First-principles data

pentatitanium trisilicide [P6$_{3}$/mcm], Mn5Si3-type structure, in tension along [0001], other stresses relaxed / DFT-r2SCAN (remark: run without spin, though a magnetic state lies lower at the highest stress; past the first instability in r2SCAN) / transverse strain (along [2-1-10], at 10% tensile strain) -1.2 % / transverse strain (along [2-1-10], at 12.5% tensile strain) -1.4 % / transverse strain (along [2-1-10], at 15% tensile strain) -1.7 % / transverse strain (along [2-1-10], at 17.5% tensile strain) -2.1 % / transverse strain (along [2-1-10], at 20% tensile strain) -2.4 % / transverse strain (along [2-1-10], at 22.5% tensile strain) -2.9 %
dissociation of adsorbed Rh(hfac)(CO)$_{2}$ into adsorbed Rh(CF$_{3}$C(O)CC(CF$_{3}$)O)(CO)$_{2}$ and adsorbed H on Rh(111) carrying 5.7 preadsorbed CO per nm², 1.57 nm² cell, hfac: hexafluoroacetylacetonate / harmonic transition-state theory on r²SCAN+rVV10//rev-vdW-DF2 (remark: the same calculation in rev-vdW-DF2 missed its lab check on clean surfaces' barriers; the barrier may be too high, as the path starts above the reactants' lowest state; the slab's lower magnetic state isn't used; may be too fast, as any rise to the separated fragments isn't counted) / log10 of the forward rate constant in s⁻¹ (200 °C) -0.8 / log10 of the forward rate constant in s⁻¹ (300 °C) 1.7 / log10 of the forward rate constant in s⁻¹ (400 °C) 3.5 / log10 of the reaction probability per collision from the gas (300 °C, if the layer doesn't block it) 0.0